Calculated properties

| compound | symmetry | system | theory | remark | result |
|---|---|---|---|---|---|
| Ge4Si5C3 | P3m1 | neutral Ge-on-C antisite (site 2 of 3), 36-atom cell | r2SCAN | - | max. displacement of host atoms 0.322 Å |
| In2PSb | No. 156 | neutral vacancy on the In sublattice (site 5 of 6), 36-atom cell | PBEsol | doubtful | total magnetic moment per cell 0.200 μ_B; max. atomic spin moment ms 0.014 μ_B |
| LiAuC2 | No. 187 | (11-20) surface, 13.1 Å film | HSE06 | - | theoretical minimum direct band gap 2.136 eV |
| Sc5Co4Cu | No. 123 | (110) surface, 4.3 Å film | HISS | - | density of states within about 0.2 eV of the Fermi energy 0.574 states/eV per atom |